Computed values

PET-MAD-S 1.6 (machine-learned potential) run on ordered Ge0.4Si0.6 [Cm], P_Si defect (next to 1 Ge and 3 Si), 1-in-18 replacement finished: energy of substitution = 0.1 eV
DFT-PBEsol run on Ag3Al4 [I4/mmm], B substituting for Al (next to 4 Ag and 8 Al), 1 in 20 finished: energy of substitution = 2.0 eV
MACE-MPA-0 (machine-learned potential) run on magnesium zinc oxide MgZn5O6 [Cm], In_Zn defect (site 1 of 5), 1-in-15 replacement finished: energy of substitution = 0.7 eV
DFT (LDA) run on barium platinum phosphide BaPtP [P213], Se_P defect, 1-in-16 replacement finished: energy of substitution = 0.2 eV
DFT-PBE run on ordered AlP0.5Sb0.5 [P-4m2], Sn_Sb defect, 1-in-8 replacement (remark: doubtful) finished: energy of substitution = 1.3 eV
PET-OMat-S (machine-learned potential) run on Pt2Pd2GeSi3 [Pm], Ga substituting for Ge, 1 in 4 finished: energy of substitution = -0.5 eV
DFT (LDA) run on germanium carbide (GeC) [Cm], Al_Ge defect (site 5 of 5), 1-in-15 replacement (remark: doubtful: it includes the strain energy of another functional's geometry) finished: energy of substitution = 0.3 eV
PET-OMat-S+D3(BJ) (machine-learned potential) run on ZrTiO4 [I-4m2], Sc substituting for Ti, under -1% of biaxial strain in the (001) plane, 1 in 5 finished: energy of substitution = 0.5 eV
DFT-r2SCAN run on titanium tantalum carbide TiTa3C3 [R3m], Zr_Ta defect (site 1 of 3), 1-in-12 replacement finished: energy of substitution = -0.4 eV
SevenNet-0 (machine-learned potential) run on YSi2NbO8 [I-4], N_O defect (site 1 of 2), 1-in-16 replacement finished: energy of substitution = 4.4 eV
rSCAN run on α-Si3N4 [P31c], Ga substituting for Si (site 1 of 2), 1 in 12 (remark: doubtful: it includes the strain energy of another functional's geometry) finished: energy of substitution = 4.0 eV
PET-OMat-S (machine-learned potential) run on tetragonal RbAgF3 [I4/mcm], potassium-on-rubidium substitution, 1 out of 6 finished: energy of substitution = 0.1 eV
DFT-PBEsol run on Ga3YN4 [P-43m], Cd substituting for Y, 1 in 4 finished: energy of substitution = 4.7 eV
DFT (LDA) run on GeSi7 [R3m], Al substituting for Ge, 1 in 4 finished: energy of substitution = 0.9 eV
DFT-PBE run on cadmium indium aluminum oxide CdInAlO4 [R3m], Si_Al defect, 1-in-4 replacement finished: energy of substitution = 1.4 eV
DFT-PBEsol run on manganese nickel fluoride MnNiF4 [Cmmm], Ga_Ni defect, 1-in-4 replacement finished: energy of substitution = -1.4 eV
optB88-vdW run on Ni2AgSn [Fm-3m], Cu substituting for Ni, 1 in 16 (remark: doubtful: it includes the strain energy of another functional's geometry) finished: energy of substitution = 0.2 eV
SevenNet-l3i5+D3(BJ) (machine-learned potential) run on ScInO3 [R3c], Ga substituting for In, 1 in 8 finished: energy of substitution = -0.4 eV
LAK run on ZnAl2 [P-3m1], Ga substituting for Zn, under -3% of biaxial strain in the (0001) plane ({111} on the underlying cubic axes), 1 in 9 (remark: doubtful: it includes the strain energy of another functional's geometry) finished: energy of substitution = 0.2 eV
optB88-vdW run on ordered Sc0.25In0.25Al0.5N [Pm], Ge_N defect (next to 3 Al and 1 In), 1-in-16 replacement (remark: doubtful: it includes the strain energy of another functional's geometry) finished: energy of substitution = 4.9 eV
DFT-r2SCAN run on ordered KAgSi0.5Ge0.5O3 [C2], Ni_Ag defect (site 2 of 2), 1-in-6 replacement finished: energy of substitution = 0.3 eV
MACE-MPA-0 (machine-learned potential) run on GeSi2N4 [Pm], Sb_Ge defect (site 2 of 2), 1-in-4 replacement finished: energy of substitution = 3.2 eV
DFT-r2SCAN run on yttrium hexaboride (YB6) [Pm-3m], La_Y defect, 1-in-8 replacement (remark: doubtful: it includes the strain energy of another functional's geometry) finished: energy of substitution = -1.1 eV
DFT-PBE run on ordered Sn0.125Ge0.875 [Pmm2], Sb_Sn defect, 1-in-4 replacement finished: energy of substitution = 0.5 eV